Relaxed structures from a DFT study of the gas-phase protolysis TaF5 + PH3 → Ta(PH2)F4 + HF

They can include metastable forms and fragments. Learned potentials proposed many of the starting structures.

A free molecule (4 F, 2 H, 1 P and 1 Ta atoms, singlet), relaxed in ωB97X-D3(BJ):
8
pbc="F F F"
Ta -0.411 -0.497 0.505
F -0.495 0.962 1.686
F 0.953 -1.301 1.472
F -2.237 -0.786 0.679
F -0.303 -1.784 -0.861
P 0.209 1.165 -1.241
H 1.086 1.896 -0.403
H 1.197 0.345 -1.839

The reactants' complex (5 F, 3 H, 1 P and 1 Ta atoms, singlet), relaxed in ωB97X-D3(BJ):
10
pbc="F F F"
Ta -0.163 -0.835 0.883
F -1.937 -0.616 0.269
F 1.703 -0.629 1.064
F -0.46 -2.118 2.192
F -0.381 0.722 1.926
F 0.157 -1.974 -0.589
P 0.212 1.035 -1.083
H -0.317 0.723 -2.347
H -0.344 2.31 -0.88
H 1.529 1.383 -1.436
